DFT results

Al3P2As (Cm) by DFT (PBE) -> E_form -0.58 eV per atom
Bi4Sb2Te9, freestanding sheet by DFT (PBEsol) -> E_form -0.15 eV per atom
HfZrSe2Te2 (Pm) by PET-OMat-S (machine-learned potential) (remark: doubtful: it includes the strain energy of another functional's geometry) -> E_form -1.08 eV per atom
GaAl4P3Sb2 (R3m) by DFT (PBEsol) -> E_form -0.28 eV per atom